Compound; Space group; Case; Theory; Remark; Formation energy [eV]
Sn4Ge3; No. 1; neutral germanium vacancy (site 6 of 6), 28-atom supercell, Sn-rich conditions; DFT (LDA); -; 1.88
Pb2CdSSe2; No. 107; neutral sulfur vacancy, 30-atom cell, μ_i = μ_i(pure element); DFT-PBEsol; -; 2.12
ordered In0.875Ga0.125P0.375As0.625; No. 1; neutral arsenic on the indium site (site 6 of 7), 32-atom cell, μ_i = μ_i(pure element); optB88-vdW; doubtful: it includes the strain energy of another functional's geometry; 1.63
NbCr; Pm-3m; neutral Nb vacancy, 32-atom cell, Cr-rich; PET-OMat-S (machine-learned potential); -; 4.38
PtCu6Zn; No. 123; neutral zinc on the copper site (site 1 of 2), 32-atom cell, μ_i = μ_i(pure element); DFT-r2SCAN; -; -0.30
Ca2Pb; No. 62; neutral calcium vacancy (4-fold site), 24-atom supercell, Pb-rich conditions; BEEF-vdW; doubtful: it includes the strain energy of another functional's geometry; 0.47
Zr3CN; No. 160; neutral carbon vacancy, 35-atom cell, μ_i = μ_i(pure element); DFT-PBEsol; -; 2.38
In5AlN6; No. 156; neutral indium vacancy (site 4 of 5), 36-atom cell, μ_i = μ_i(pure element); DFT-r2SCAN; -; 6.41
Sn3Ge3Si; No. 44; neutral silicon self-interstitial, 28-atom cell, μ_i = μ_i(pure element); N12; doubtful: it includes the strain energy of another functional's geometry; 1.80
CeNiSb2; No. 129; neutral cerium vacancy, 32-atom cell, μ_i = μ_i(pure element); optPBE-vdW; doubtful: it includes the strain energy of another functional's geometry; 3.62
Ag5Al7; No. 6; neutral silver vacancy (site 2 of 5), 24-atom supercell, Al-rich conditions; DFT (LDA); doubtful: it includes the strain energy of another functional's geometry; 0.72
CaZnSi; No. 194; neutral zinc vacancy, 54-atom cell, μ_i = μ_i(pure element); DFT-HSE06; doubtful: it includes the strain energy of another functional's geometry; 1.61